Simulation summary

Formula	Case	Theory	Remark	Result
amorphous In-Zn oxide (In:Zn = 5:1)	O atom (bonded to 4 In at 2.05 to 2.20 Å), defect-free, quenched sample 5	HSE06 on r2SCAN geometries	such values missed their lab check; a learned potential made the glass	¹⁷O quadrupole coupling C_Q (eQV_zz/h) 2.87 MHz
interstitial H near the interface of SiO$_{2}$ on Si$_{0.75}$Ge$_{0.25}$(001) strained to Si	z = 1.0 Å into a-SiO$_{2}$ (z = 0 at interface 2), nearest bonded atoms 1 O at q = +1 and 1 Si at q = -1	DFT-HSE06	one site in one model; its rebonding leaves an atom further out short of a bond	total spin magnetisation in charge state 0 1 μB; d$_{min}$ of the H atom (bond to Si, q = 0) 1.474 Å; Q(H) from IAO analysis, charge state 0 -0.17 e; max. Hirshfeld spin per atom (Si, q = 0) 0.50 μB
a free-standing (001) film of 6 cation layers cut from antipolar orthorhombic (Pbca) Hf0.5Zr0.5O2	indexed on a 10.0 × 5.2 × 5.1 Å cell, Hf and Zr in alternate planes, with 2 × (O replaced by 2 F) on each face per 53 Å² cell	one-shot HSE06 on r2SCAN+rVV10 orbitals and geometries	not checked against measurements; the bare film is only metastable	reaction energy ΔE$_{r}$ of the pristine film with HF, releasing H$_{2}$O, per O replaced by 2 F (negative if favourable) -2.989 eV; ΔIP vs. bare film (bulk VBM reference, mean of both surfaces) 1.15 eV
Ca-W co-doped m-Hf$_{0.5}$Zr$_{0.5}$O$_{2}$ (P21/c), 3.12 cat% Ca and 3.12 cat% W	unstressed, disorder represented by a single Hf$_{15}$Zr$_{15}$CaWO$_{64}$ quasirandom cell	r2SCAN+rVV10	-	calculated density 7.932 g/cm³; effective polar phonon frequency 342 cm⁻¹